First-principles data

| formula | space group | case | functional | remark | result |
|---|---|---|---|---|---|
| Ti-Ni-Pd compound Ti$_{2}$Ni$_{5}$Pd | I4/mmm, No. 139 | - | r2SCAN+rVV10 | - | calculated band gap 0.00 eV |
| lithium lead bromide (Li$_{2}$PbBr$_{4}$) | C2/m, No. 12 | - | r²SCAN | - | energy of formation -1.54 eV per atom |
| HfZrS$_{2}$Te$_{2}$ | P$\bar{3}$m1, No. 164 | (0001) plane strained biaxially by +0.5% | r2SCAN+rVV10 | - | density of states within about 0.2 eV of the Fermi level 0.268 states/eV per atom; energy relative to the unstrained cell 0.579 meV/atom; mean in-plane stress, positive in tension 0.618 GPa |
| Al5PSb4 | I-4 | -1.2% biaxial strain in the (001) plane | PBEsol | - | energy relative to the unstrained cell 2.246 meV/atom; mean in-plane stress, positive in tension -1.091 GPa |
| Na2PdH6 | Fm-3m | +2% uniaxial strain along [001] | PBEsol | without LO-TO splitting | top optical phonon 1961 cm⁻¹ |
| Mo$_{2}$OF$_{8}$ | C2/m, No. 12 | - | r2SCAN+rVV10 | - | volume 14.8 Å³ per atom |
| GdTeSe2O | P4/nmm | fixed LaTeSe2O cell | HSE06 | - | net moment 1.40 μB per atom |
| Y$_{3}$AsTe$_{2}$ | P$\bar{3}$m1, No. 164 | (0001) plane strained biaxially by +1.5% | TM | - | volume 27.4 Å³ per atom |